DFT results

[GGA-PBEsol] CaMgPb2P4 (space group I-4, no. 82), superlattice, 1/1 stacking: hole effective mass (harmonic mean over directions) = 0.255 mₑ
[r2SCAN-L] Rh2PtTi2Al2 (space group R3m, no. 160), superlattice, 1/1 stacking: hole effective mass (harmonic mean over directions) = 1.131 mₑ
[GGA-PBEsol] Ca2LaScCu2Se6 (space group Pm, no. 6), superlattice, 1/1 stacking (remark: doubtful): hole effective mass (harmonic mean over directions) = 0.771 mₑ
[PBEsol+D3(BJ)] In3GaTe2S2 (space group Pm, no. 6): hole effective mass (harmonic mean over directions) = 0.587 mₑ
[mBJ] Mg2SiGeO6 (space group C2/m), 1 + 1 superlattice (remark: doubtful): hole effective mass (harmonic mean over directions) = 1.429 mₑ
[r2SCAN meta-GGA] monoclinic yttrium niobate: hole effective mass (harmonic mean over directions) = 1.815 mₑ
[TASK] wurtzite-derived Mg2SbN3 (space group Cmc21, no. 36): hole effective mass (harmonic mean over directions) = 0.658 mₑ
[r2SCAN+D3(BJ)] Cs2LuScTe4 (space group R-3m), 2 + 2 superlattice: hole effective mass (harmonic mean over directions) = 0.342 mₑ
[TASK] KNaCu2TeSe (space group P-3m1, no. 164), superlattice, 2/2 stacking: hole effective mass (harmonic mean over directions) = 0.259 mₑ
[r2SCAN meta-GGA] Ru2P2SeS (space group Pc, no. 7), superlattice, 2/2 stacking: hole effective mass (harmonic mean over directions) = 0.644 mₑ
[GGA-PBEsol] calcium selenate (space group I41/a, no. 88): hole effective mass (harmonic mean over directions) = 5.894 mₑ
[GGA-PBEsol] ordered Sn0.5Si0.5O2 (space group I-4m2, no. 119) (remark: doubtful): hole effective mass (harmonic mean over directions) = 2.779 mₑ
[GGA-PBEsol] CdHgC2N4 (space group R-3m, no. 166), superlattice, 2/2 stacking: hole effective mass (harmonic mean over directions) = 1.004 mₑ
[GGA-PBEsol] CaMgZn2O2S2 (space group P3m1, no. 156), superlattice, 1/1 stacking: hole effective mass (harmonic mean over directions) = 0.490 mₑ
[GGA-PBEsol] strontium peroxide (space group C2/c, no. 15) (remark: doubtful): hole effective mass (harmonic mean over directions) = 1.693 mₑ
[r2SCAN meta-GGA] ZnCN2 (space group R-3m) (remark: doubtful): hole effective mass (harmonic mean over directions) = 0.875 mₑ
[r2SCAN+D3(BJ)] LuScH2Br4 (space group P-6m2, no. 187), superlattice, 1/1 stacking: hole effective mass (harmonic mean over directions) = 1.558 mₑ
[GGA-PBEsol] Ga2SSe2 (space group I41md, no. 109): hole effective mass (harmonic mean over directions) = 0.382 mₑ, median energy of optical excitations = 5.251 eV
[GGA-PBEsol] BaMgO4 (space group C2, no. 5) (remark: doubtful): hole effective mass (harmonic mean over directions) = 2.378 mₑ
[SCAN+rVV10] GeSSe (space group C2/m, no. 12): hole effective mass (harmonic mean over directions) = 1.491 mₑ
[r2SCAN meta-GGA] cristobalite-type germanium dioxide (space group P41212, no. 92): hole effective mass (harmonic mean over directions) = 2.637 mₑ
[HSE06 hybrid DFT] zirconia (space group P42/nmc, no. 137) (remark: doubtful): hole effective mass (harmonic mean over directions) = 1.466 mₑ
[rSCAN] Ca2MgH6 (space group P-3m1, no. 164): hole effective mass (harmonic mean over directions) = 0.416 mₑ
[r2SCAN meta-GGA] Cs2BiSbTe4 (space group Pm), 1 + 1 superlattice (remark: doubtful): hole effective mass (harmonic mean over directions) = 1.182 mₑ